Within r2SCAN+D3(BJ), C₂₆H₁₀F₂N₄S₂ (P1̄) (at a pressure of 2 GPa) (remark: doubtful: the cell isn't fully relaxed) is found to have a direction-averaged hole mass mh (harmonic mean) of 1.415 mₑ.
Within r2SCAN+D3(BJ), C₂₀H₁₂N₄S₄ (C2/c) is found to have an E_form of 0.01 eV/atom.
Within DFT (r2SCAN), C1 Sn1 Y2 (P6₃/mmc) (uniaxially strained by -2.4% along [112̄0]) is found to have a length of lattice vector a of 3.633 angstrom, a cell length c of 15.77 angstrom, a density ρ of 5.773 g/cm^3, a mean nearest-neighbor separation of 2.681 angstrom, a d_min(Sn–first shell) of 3.329 angstrom and a distance from tin to the furthest atom in its first coordination sphere of 3.633 angstrom.
Mo7Co (Im-3m) was studied in DFT (PBEsol), where its net magnetic moment μ equals 0.22 μB/atom.
MgGeIn2Ga2O8 (Cm) was studied in SevenNet-0 (machine-learned potential) (remark: doubtful: it relaxed to a cell whose proportions differ from the given one's by over 8%), where its VRH shear modulus G equals 35.28 GPa, its isotropic Young's modulus in the Voigt–Reuss–Hill (VRH) scheme equals 96.10 GPa, its Poisson's ratio (Hill) equals 0.362, its speed of sound (longitudinal, polycrystalline) equals 5.401 km s⁻¹, its isotropic aggregate VS equals 2.512 km s⁻¹ and its θD^el equals 361.9 K.
Ta2 Te8 V1 W1 (P3m1) ((0001)-plane biaxial strain: +1.6%, cell clamped out of plane) was studied in hybrid DFT (HSE06), where its highest spin magnetic moment among all atomic sites equals 1.499 μB.
Au1 Br4 Tl1 (C2/m) was studied in r2SCAN+rVV10, where its cell volume per atom equals 32.6 Å³/atom.
8H-SiC (-1.6% biaxial strain parallel to (112̄0)) was studied in EDIP (force field), where its energy relative to the unstrained structure equals 8.190 meV per atom and its average of the two in-plane principal stresses (tension taken as positive) equals -7.975 GPa.